Computed values

crystal	space group	method	formation enthalpy [eV/atom]
Cd₂La	P6/mmm, No. 191	PBEsol	-0.38